Simulation summary

Formula & Space group & Case & Theory & Remark & a_iso(⁶⁷Zn) [MHz] & ⁶⁷Zn dipolar hyperfine coupling T (A∥ = a_iso + 2T) [MHz] \\
\hline
wurtzite zinc monoxide & P6₃mc & Re_Zn center, charge +2, spin 3/2, about Cs symmetry, nucleus: Zn with 4 O at 1.94 to 1.99 Å, 3.55 Å from the atom with the most spin, mean of 2 alike & PBEsol on HSE06 geometries & another electronic state than HSE06's; the isotropic part lacks core polarization & 13.1 & 0.51 \\
β-gallium sesquioxide & - & Al_Ga–Zn_Ga, charge +1, spin 1, on the Ga site with 4 O at a mean 1.84 Å and the Ga site with 6 O at a mean 2.00 Å, about C1 symmetry, nucleus: Zn with 4 O at 1.85 to 2.02 Å, part of the defect, 2.02 Å from the atom with the most spin & DD-PBE0 on HSE06 geometries & the isotropic part lacks core polarization & -12.2 & 0.61 \\